DFT results

At the DFT (r2SCAN) level, a Zn atom (neighbours O at 1.92, 1.93, 1.99 and 2.01 Å; nearest metal Zn at 3.00 Å; 4.71 Å from the defect) at an O vacancy holding one H (charge 0; as H on metal; the missing O was bonded to 3 In and 1 Ga; nearest metals Ga at 1.9 Å, In at 2.3 Å, In at 2.5 Å, In at 2.8 Å and In at 2.9 Å) in reduced-density amorphous InGaZnO₄ (ρ = 5.53 g cm⁻³) (remark: a learned potential made the glass; this form is never the stable one in HSE06) shows a s-projected atomic spin population (PAW sphere) of -0.001 electrons, a spin-up minus spin-down p occupancy of the atom's PAW sphere of -0.002 electrons and a local d spin magnetization in the PAW sphere of 0.002 electrons.